crystal & space group & case & method & surface energy per unit area [J/m²] \\
\hline
tetragonal CeScSi & I4/mmm & (001) face, 7.8 Å slab & PBEsol+SOC & 0.92 \\